DFT results

anisotropic Eliashberg theory in r²SCAN gives TiV2C3 (No. 12) a superconducting temperature by anisotropic Eliashberg theory in r2SCAN of 10.1 K. anisotropic Eliashberg theory in r²SCAN gives Ti4CN2 (No. 65) a superconducting temperature by anisotropic Eliashberg theory in r2SCAN of 0.0 K. anisotropic Eliashberg theory in r²SCAN gives RaThAuHgPb2 (No. 156) a superconducting temperature by anisotropic Eliashberg theory in r2SCAN of 0.0 K. Experimentally, TiN (Fm-3m) has a superconducting temperature of 5.49 K. anisotropic Eliashberg theory in r²SCAN predicts that titanium nitride (No. 194) has a superconducting temperature by anisotropic Eliashberg theory in r2SCAN of 2.6 K. anisotropic Eliashberg theory in r²SCAN predicts that ScW2C3 (P63/mmc) has a superconducting temperature by anisotropic Eliashberg theory in r2SCAN of 11.0 K. anisotropic Eliashberg theory in r²SCAN gives Rb3Po4O12 (No. 229) a superconducting temperature by anisotropic Eliashberg theory in r2SCAN of 12.7 K. anisotropic Eliashberg theory in r²SCAN gives Th5Sn3B (No. 193) a superconducting temperature by anisotropic Eliashberg theory in r2SCAN of 1.7 K. anisotropic Eliashberg theory in r²SCAN predicts that Sc8O7N (No. 225) has a superconducting temperature by anisotropic Eliashberg theory in r2SCAN of 4.0 K. anisotropic Eliashberg theory in r²SCAN predicts that Mg2NbB6 (No. 191) has a superconducting temperature by anisotropic Eliashberg theory in r2SCAN of 45.7 K. anisotropic Eliashberg theory in r²SCAN predicts that SrCuAl3 (No. 107) has a superconducting temperature by anisotropic Eliashberg theory in r2SCAN of 0.0 K. anisotropic Eliashberg theory in r²SCAN gives SrCa3Al3Si5 (No. 156) a superconducting temperature by anisotropic Eliashberg theory in r2SCAN of 7.2 K. anisotropic Eliashberg theory in r²SCAN gives LaZn2Si2 (I4/mmm) a superconducting temperature by anisotropic Eliashberg theory in r2SCAN of 1.2 K. anisotropic Eliashberg theory in r²SCAN predicts that TiNb2C3 (No. 164) has a superconducting temperature by anisotropic Eliashberg theory in r2SCAN of 8.9 K. anisotropic Eliashberg theory in r²SCAN gives SrGaSn (No. 156) a superconducting temperature by anisotropic Eliashberg theory in r2SCAN of 4.6 K. anisotropic Eliashberg theory in r²SCAN predicts that Mo2Tc (No. 139) has a superconducting temperature by anisotropic Eliashberg theory in r2SCAN of 16.7 K. anisotropic Eliashberg theory in r²SCAN gives Hf5TiN5 (No. 12) a superconducting temperature by anisotropic Eliashberg theory in r2SCAN of 5.9 K.